Calculated properties

Q: What does r2SCAN give for hcp Ru (11-23)[1-100] symmetric tilt grain boundary containing Nb (substituting on the most compressed Ru site, one solute atom per 0.83 nm²) (remark: this method missed its lab check)?
A: The segregation energy from a substitutional site in bulk Ru (negative if bound) is -0.04 eV.